Calculated properties

r2SCAN meta-GGA predicts that Y5Pd2Au [I4/mcm] has an E<sub>form</sub> of -0.69 eV atom⁻¹.

r2SCAN meta-GGA predicts that HfGa2Al [I-4m2] has an E<sub>form</sub> of -0.45 eV atom⁻¹.

r2SCAN meta-GGA gives SrNb<sub>2</sub>Se<sub>4</sub> [Pbcm] an E<sub>form</sub> of -1.40 eV atom⁻¹.

r2SCAN meta-GGA predicts that Ca<sub>3</sub>Hf<sub>5</sub>Zr<sub>2</sub>N<sub>10</sub> [C2/m] has an E<sub>form</sub> of -1.86 eV atom⁻¹.

r2SCAN+rVV10 gives Sr<sub>3</sub>AlN<sub>3</sub> [P6<sub>3</sub>/m] an E<sub>form</sub> of -1.03 eV atom⁻¹.

r2SCAN meta-GGA predicts that Pt<sub>6</sub>AlPb [I4/mmm] has an E<sub>form</sub> of -0.38 eV atom⁻¹.

r2SCAN meta-GGA gives Ba2Ca3Si2N6 [C2/m] an E<sub>form</sub> of -1.18 eV atom⁻¹.

r2SCAN meta-GGA predicts that MgRu<sub>2</sub>Ge<sub>2</sub> [I4/mmm] has an E<sub>form</sub> of -0.29 eV atom⁻¹.

r2SCAN+U gives Ni<sub>4</sub>SiO<sub>6</sub> [Pmma] an E<sub>form</sub> of -1.71 eV atom⁻¹.

HSE06 hybrid DFT predicts that Ag<sub>2</sub>CuAsS<sub>4</sub> [I-42m] has an E<sub>form</sub> of -0.18 eV atom⁻¹.

r2SCAN meta-GGA gives TlNbO<sub>4</sub> [C2/c] an E<sub>form</sub> of -1.99 eV atom⁻¹.

r2SCAN+rVV10 gives CrMoO<sub>6</sub> [P-1] an E<sub>form</sub> of -1.83 eV atom⁻¹.

r2SCAN+rVV10 gives Rh3PdIn4 [Im-3m] an E<sub>form</sub> of -0.53 eV atom⁻¹.

r2SCAN meta-GGA predicts that MgAl2Si2O8 [Cmce] has an E<sub>form</sub> of -3.08 eV atom⁻¹.

r2SCAN meta-GGA gives NiPd2Si3 [P21/c] an E<sub>form</sub> of -0.47 eV atom⁻¹.

r2SCAN+U+rVV10 gives Cu2Si2O5 [C2] an E<sub>form</sub> of -2.17 eV atom⁻¹.

r2SCAN meta-GGA predicts that Cu<sub>9</sub>O<sub>4</sub> [R-3m] has an E<sub>form</sub> of -0.32 eV atom⁻¹.

r2SCAN+U predicts that MnTi4SnO12 [Cmmm] has an E<sub>form</sub> of -2.80 eV atom⁻¹.

HSE06 hybrid DFT gives RbKTiO<sub>2</sub>(O<sub>2</sub>) [Cc] an E<sub>form</sub> of -2.10 eV atom⁻¹.

r2SCAN meta-GGA gives Y<sub>2</sub>Ir [Pnnm] an E<sub>form</sub> of -0.68 eV atom⁻¹.

r2SCAN+rVV10 gives KCu<sub>2</sub>NbSe<sub>4</sub> [Ama2] an E<sub>form</sub> of -0.84 eV atom⁻¹.

r2SCAN meta-GGA predicts that Mg<sub>2</sub>GeSeBrCl<sub>3</sub> [P3m1] has an E<sub>form</sub> of -1.57 eV atom⁻¹.

r2SCAN meta-GGA gives LuZnGaO<sub>4</sub> [P2/m] an E<sub>form</sub> of -2.53 eV atom⁻¹.

r2SCAN+rVV10 predicts that Ba<sub>2</sub>CaCu<sub>2</sub>Si<sub>2</sub> [Immm] has an E<sub>form</sub> of -0.31 eV atom⁻¹.

r2SCAN meta-GGA predicts that Co<sub>2</sub>HfGe [P6<sub>3</sub>/mmc] has an E<sub>form</sub> of -0.39 eV atom⁻¹.

r2SCAN meta-GGA predicts that Mg2Ni2Zn [I4/mmm] has an E<sub>form</sub> of -0.14 eV atom⁻¹.

r2SCAN+D4 predicts that BN [P6<sub>3</sub>mc] has an E<sub>form</sub> of -1.36 eV atom⁻¹. Experimentally, BN (hexagonal, P63/mmc) has a formation enthalpy of -252.3 kJ/mol (300 K).

r2SCAN meta-GGA predicts that KAg3O4 [Pm-3n] has an E<sub>form</sub> of -0.45 eV atom⁻¹.

r2SCAN meta-GGA predicts that CsLaAu2As2 [P63/mmc] has an E<sub>form</sub> of -0.92 eV atom⁻¹.

r2SCAN+U predicts that FeAl(AsO<sub>4</sub>)<sub>2</sub> [C2/m] has an E<sub>form</sub> of -1.89 eV atom⁻¹.

r2SCAN meta-GGA predicts that Ba<sub>6</sub>In<sub>2</sub>Al<sub>10</sub>O<sub>23</sub>(O<sub>2</sub>) [C2] has an E<sub>form</sub> of -3.00 eV atom⁻¹.

r2SCAN meta-GGA gives MnNi<sub>3</sub>N [Pm-3m] an E<sub>form</sub> of -0.14 eV atom⁻¹.